TiO2 (P42/mnm), rutile-type structure, in tension along [110], other stresses relaxed; r2SCAN (remark: past the first instability in r2SCAN); true tensile stress at 1% strain: 4.11 GPa; true tensile stress at 2.5% strain: 9.71 GPa; true tensile stress at 5% strain: 17.6 GPa; true tensile stress at 7.5% strain: 23.5 GPa; true tensile stress at 10% strain: 27.3 GPa; true tensile stress at 12.5% strain: 29.4 GPa
Hf0.5Zr0.5O2/SiO2 on Si(001), O atom (bonded to 2 Si at 1.61 to 1.65 Å with an angle of 148°; 2.2 Å from the defect's centre; 1.1 Å into the amorphous SiO2 from the Si/SiO2 interface at the channel's upper face) at an O vacancy (charge 0; 0.1 Å into the amorphous SiO2 from the Si/SiO2 interface at the channel's upper face) in a stack; HSE06 (remark: one small model of the interface); ground-state IAO charge of O: -0.90 e
the reaction Rh(EtCp)(chd)* → Rh(chd)* + (EtCp)* on Rh(211) precovered with 7.3 CO per nm², 1.78 nm² cell, chd: 1,3-cyclohexadiene; RPBE//rev-vdW-DF2 (remark: the barrier may be far too high, as the path may not begin at the reactant's lowest pose; a lower path may have been missed); transition-state energy relative to the gas-phase reactant: 3.48 eV
HfZrO4 (Pc), W on Hf's site, polar orthorhombic phase, Hf and Zr in alternate (001) planes, charge +1, spin 1/2, about C1 symmetry, nucleus: Zr with 7 O at 2.03 to 2.28 Å, 3.49 Å from the atom with the most spin; r2SCAN on HSE06 geometries; Voronoi atomic spin population ρ: 0.003 electrons
α-cristobalite SiO2(101) surface with 4.9 single silanol groups/nm², reaction O-Zr(MeCp)2(OMe)* + H2O → O-Zr(MeCp)2(OH)* + MeOH (co-reactant's ligand exchange; following O-H* + Zr(MeCp)2Me(OMe) → O-Zr(MeCp)2(OMe)* + CH4; the grafted Zr is bonded to one O of the surface), cell area 1.63 nm²; r2SCAN+rVV10; saddle-point distance R(H···O) of the bond formed in the reaction: 1.22 Å; saddle-point distance R(Zr···O) of the bond formed in the reaction: 2.29 Å; saddle-point distance R(O···H) of the bond broken in the reaction: 1.18 Å; saddle-point distance R(Zr···O) of the bond broken in the reaction: 2.35 Å; lower bound for the imaginary frequency ν‡ at the saddle point: 301 cm^-1
SiH3Cl(ads) → SiH3(ads) + Cl(ads) over F-precovered (12.3 per nm²) Ru/Si-terminated RuSi(110) of the CsCl type, supercell area of 0.97 nm²; r2SCAN+rVV10//rev-vdW-DF2 (remark: not checked against measurements; the surface itself rearranges; the layer rearranges into a lower form than its reference; an adsorbed state may be short-lived; it may split as it lands; the layer has a lower arrangement that the search missed; may include a further rebuilding of the surface); reaction energy for separately adsorbed reactants and products: 0.06 eV
reaction of the F⁻ anion with Si(GeH3)(OH)2–GeH3 (model compound for SiGe) that cleaves the Si–Ge linkage in water, explicit solvation by 6 further H2O, 1 mol dm⁻³ etchant, by an associative mechanism; ωB97M-V/C-PCM//B3LYP-D4 (remark: this method missed its lab check; the change with temperature is unreliable; ωB97M-V's barriers for Ge and SiGe are far above those from measured etch rates); per-bond log10 TST rate (rate in s⁻¹) for 1 M etchant at T = 80 °C: 7.6
a-LaAlO3, one H2O molecule, energetically preferred site in one glass model, centered 2.41 Å from the nearest atom of the unperturbed network, closest approach H–O at 1.53 Å, guest at rest; r2SCAN+rVV10 (remark: a learned potential made the glass; for the intact gas, which may also react with the glass); 7th highest harmonic frequency of the guest (host atoms fixed): 320 cm^-1; 8th highest harmonic frequency of the guest (host atoms fixed): 290 cm^-1; 9th highest harmonic frequency of the guest (host atoms fixed): 210 cm^-1
HfO2/SiO2/Si0.75Ge0.25(001) (channel strained to Si), Si atom (bonded to 1 O at 1.61 Å, 1 F at 1.81 Å and 2 Si at 2.33 to 2.38 Å; bonded to the added F; 0.5 Å into the Si0.75Ge0.25 from the Si0.75Ge0.25/SiO2 interface at the channel's upper face) at an O vacancy with added F (charge +1; at the Si0.75Ge0.25/SiO2 interface at the channel's upper face) in a stack; HSE06 (remark: one small model of the interface; the alloy is an ordered stand-in); ground-state IAO charge of Si: 1.00 e
rearranged form of amorphous Ta2O5 with OH, after adsorbing 3.1 HCl per nm², removal of one surface atom as H2O(g), 1.27 nm² cell; RPBE//r2SCAN+rVV10 (remark: not checked against measurements; an upper bound; one patch of a glass that a learned potential made; the starting surface has a lower form); lowest-energy removal cost among the sites examined, any ligands taken off the surface: 0.40 eV
Si(111), with one H on each top Si atom, then modified (added HF: 3.5 per nm²), recoil ejection of H from the surface, kick along the outward normal to the H atom, which has 1 H-Si bond to the surface and is outermost, 1.15 nm² cell at 0 K, one trajectory after a recoil of 4.511 eV; r2SCAN molecular dynamics; magnetisation integrated within the H's atomic spheres at t = 1.87 fs: 0.00 μB; magnetisation integrated within the H's atomic spheres at t = 4.01 fs: 0.00 μB; magnetisation integrated within the H's atomic spheres at t = 6.72 fs: 0.21 μB; magnetisation integrated within the H's atomic spheres at t = 10.25 fs: 0.32 μB; magnetisation integrated within the H's atomic spheres at t = 16.19 fs: 0.36 μB
SiH3SiHSiH3 adsorbed on silicon-terminated NbSi2(10-12) after deposition of 13.7 at./nm² of silicon, supercell area of 1.53 nm²; rev-vdW-DF2 (remark: the layer has a lower arrangement that the search missed); net adsorbate charge (Bader partitioning of the electron density): 0.05 e; ΔWF on adsorption: -0.18 eV; top harmonic vibrational frequency of the adsorbed species: 2150 cm^-1